Crystal & Symmetry & Method & Remark & Maximum zone-center phonon frequency (no LO-TO splitting) [cm^-1] \\
\hline
WNi$_{2}$Cu & P4/mmm, #123 & PBEsol & without LO-TO splitting & 272 \\
Zr$_{3}$Ta$_{2}$AlC$_{2}$ & P3m1, #156 & PBEsol & without LO-TO splitting & 642 \\